Crystal; System; Method; Remark; O 1s binding energy shift without final-state effects, relative to the O average in the defect-free film [eV]; Initial-state chemical shift of the O 1s XPS binding energy from the same atom's defect-free value [eV]
non-crystalline InGaZnO4 formed by cooling at 3 kelvin per picosecond; "O atom (bonded to 3 Ga; 3.03 Å from the defect) at an O vacancy (charge 0; the missing O was bonded to 1 In, 1 Ga and 2 Zn; nearest metals Zn at 1.7 Å, Ga at 1.8 Å, Zn at 2.3 Å, In at 2.4 Å and Zn at 2.9 Å)"; DFT (r2SCAN); "not checked against measurements; a learned potential made the glass; with the core hole its sign may differ"; -0.19; 0.00